Computed values

Crystal, Symmetry, Functional, Result
MgMnVP₂O₈F₂, "P-1, #2", r²SCAN+U, principal component of the electric field gradient at the phosphorus site 2.16 ×10²¹ V/m²; EFG asymmetry parameter η at the P site 0.47; principal component of the electric field gradient at the fluorine site 9.01 ×10²¹ V/m²; EFG asymmetry parameter η at the F site 0.55
LuTiO3Cl, C2/m, r²SCAN, principal component of the electric field gradient at the lutetium site -23.8 ×10²¹ V/m²; EFG asymmetry parameter η at the Lu site 0.68; size of the Lu NMR quadrupolar coupling C_Q 2012 MHz; highest NQR transition frequency for Lu 410 MHz; principal component of the electric field gradient at the titanium site -2.76 ×10²¹ V/m²; EFG asymmetry parameter η at the Ti site 0.68